Calculated properties

Tl2MgLi (Fm-3m), wavelength: 250, thickness: 10; PBEsol, for the best-conducting or the mean polarisation; lowest plasmon resonance energy (max-conductivity or avg. polarization) 9.95 eV
AgPS3 (C2/m); HSE06+D3; calculated bandgap energy 2.43 eV
BaPbLaF7 (Imm2); r²SCAN; average volume per atom 16.0 Å³/atom
HgCu2I4 (I-4); r2SCAN+D4, averaged at 300 K; average hole effective mass 1.18 m0
Pt5InSi (P4/mmm); linear response in r2SCAN; λep (r2SCAN) 0.30
NaZr2S3Cl3 (P31m); r2SCAN+rVV10; ΔEf -1.90 eV atom⁻¹
Mo3Ra2As3 (P-6m2); r2SCAN+rVV10; mass per unit volume 7.99 g/cm3; atomisation energy per atom 4.53 eV atom⁻¹; electronic DOS g(EF) 0.122 per eV per atom
Zn2Li (P63/mmc); r2SCAN+rVV10; ΔEf -0.08 eV atom⁻¹